{"compound": "Li4CaCdSi2", "space_group": "R-3m", "method": "DFT (PBEsol)", "lowest optical phonon at the zone centre (negative if imaginary) [cm⁻¹]": 29.16}
{"compound": "SnHfS₄", "space_group": "Imma", "method": "r2SCAN meta-GGA", "lowest optical phonon at the zone centre (negative if imaginary) [cm⁻¹]": 36.35}